Calculated properties

formula	symmetry	system	method	remark	result
NiCu5Al2	P4/mmm	neutral Al-on-Cu antisite (next to 4 Al, 6 Cu and 2 Ni), 32-atom cell	r2SCAN+rVV10	-	D(E) averaged from about 0.4 eV below to about 0.4 eV above EF 0.321 states/eV per atom
ScFeC2	P4/nmm	Mo on the Fe site (Mo(Fe)), 1 of 8 replaced	r2SCAN	-	D(E) averaged from about 0.4 eV below to about 0.4 eV above EF 0.415 states/eV per atom; spin polarization near EF -22.06 %; net spin magnetization integrated over the cell 9.164 Bohr magnetons; maximum atom-resolved spin moment 1.790 Bohr magnetons
ZrMoCN	P3	Nb on the Zr site (Nb(Zr)) (3-fold site), 1 of 9 replaced	AM05	-	D(E) averaged from about 0.4 eV below to about 0.4 eV above EF 0.427 states/eV per atom
V6RhPt	Pm-3	Pd substituting for Rh, 1 in 4	HISS	-	D(E) averaged from about 0.4 eV below to about 0.4 eV above EF 0.650 states/eV per atom
Sr2Au4InSi3	P-4m2	-	optPBE-vdW	-	D(E) averaged from about 0.4 eV below to about 0.4 eV above EF 0.397 states/eV per atom
MgZrRuRh	P4mm	Li on the Mg site (Li(Mg)), 1 of 8 replaced	HSE06	-	D(E) averaged from about 0.4 eV below to about 0.4 eV above EF 0.347 states/eV per atom
ScIrGa	Pnma	-	r2SCAN+rVV10	-	D(E) averaged from about 0.4 eV below to about 0.4 eV above EF 0.502 states/eV per atom
WGe2	I4/mmm	Re on the W site (Re(W)), 1 of 9 replaced	r2SCAN	-	D(E) averaged from about 0.4 eV below to about 0.4 eV above EF 0.215 states/eV per atom
CaMnIn4Se8	R3m	-	PBEsol	doubtful	D(E) averaged from about 0.4 eV below to about 0.4 eV above EF 0.174 states/eV per atom
CaRhN	P4_2/mmc	-	AM05	-	D(E) averaged from about 0.4 eV below to about 0.4 eV above EF 0.428 states/eV per atom
Sn3Ge4C	R3m	-	revTPSS	-	D(E) averaged from about 0.4 eV below to about 0.4 eV above EF 0.195 states/eV per atom; excess enthalpy over a mechanical mixture of P-43m Sn3Ge5 and P-43m Sn3C5 89.80 meV/atom
ErPdGa	Pnma	-	PBEsol	-	D(E) averaged from about 0.4 eV below to about 0.4 eV above EF 1.979 states/eV per atom; spin polarization near EF -74.82 %; maximum atom-resolved spin moment 2.532 Bohr magnetons
Ir3Rh5Co8	P3m1	-	r2SCAN	-	D(E) averaged from about 0.4 eV below to about 0.4 eV above EF 0.964 states/eV per atom; spin polarization near EF -29.14 %; maximum atom-resolved spin moment 2.134 Bohr magnetons
La9Ru4In5	I4/mmm	-	r2SCAN+SOC	-	D(E) averaged from about 0.4 eV below to about 0.4 eV above EF 0.691 states/eV per atom
SrCa2Cu2	Cc	neutral Cu-on-Ca antisite (Cu(Ca)) (3-fold site), 30-site supercell	vdW-DF2	-	D(E) averaged from about 0.4 eV below to about 0.4 eV above EF 0.645 states/eV per atom
ScZrZn2	Fm-3m	neutral Zn-on-Sc antisite (Zn(Sc)), 32-site supercell	HSE06	-	D(E) averaged from about 0.4 eV below to about 0.4 eV above EF 0.559 states/eV per atom